Simulation summary

According to GGA-PBEsol, ramsdellite TiO2 [Pnma] has an optical transition energy (median) of 5.572 eV.

At the MGGAC level, cubic BAs shows an optical transition energy (median) of 6.528 eV.

At the HSE06+BSE level, Pb2MgCdSn2Se6 [C2] shows an optical transition energy (median) of 2.777 eV.

At the GGA-PBEsol level, Mg2AgInS4 [Fmm2] shows an optical transition energy (median) of 5.943 eV.

At the r²SCAN level, SiGe3O8 [P-4] shows an optical transition energy (median) of 11.76 eV and a mixing energy relative to SiO2 and GeO2 in the I-42d structure of 9.253 meV/atom.

At the GW (G0W0 from PBE) level, Ag2B2SSe3 [P1] shows an optical transition energy (median) of 5.797 eV.

At the MN15-L level, Ga2B3P5 [Cm] shows an optical transition energy (median) of 5.762 eV.

According to B1WC, CdAl4As4Se [Cm] has an optical transition energy (median) of 5.214 eV.

At the sX-LDA level, Mg4NbSbAs6 [Cm] shows an optical transition energy (median) of 3.124 eV.

At the LAK level, alpha-cristobalite SiO2 [P41212] shows an optical transition energy (median) of 14.35 eV.

At the HSE level, Li3VS3Se [R3m] shows an optical transition energy (median) of 5.958 eV.

According to HSE, CaH4O2Cl2 [C2/m] has an optical transition energy (median) of 11.74 eV.